Calculated properties

an O vacancy near the interface of monoclinic HfO2(001) on amorphous SiO2, 2.5 Å into the monoclinic HfO2 from interface 1, at a site bonded to 4 Hf by r2SCAN (remark: one site in one model; a metastable level in HSE06; the same calculation in HSE06 missed its lab check) => height of the +2/+1 charge-state transition level above the valence band maximum of monoclinic HfO2 2.81 eV, height of the +1/0 charge-state transition level above the valence band maximum of monoclinic HfO2 2.75 eV